- Pca2₁ Hf₀.₅Zr₀.₅O₂ with Ga on 12.5% and Ta on 12.5% of the cation sites, σ = 0, Hf₁₂Zr₁₂Ga₄Ta₄O₆₄ SQS (one configuration), monodomain, direction 1 = longest axis, direction 3 = +P defined from the fluorite structure: r2SCAN+rVV10 clamped-ion elastic constant C33 454 GPa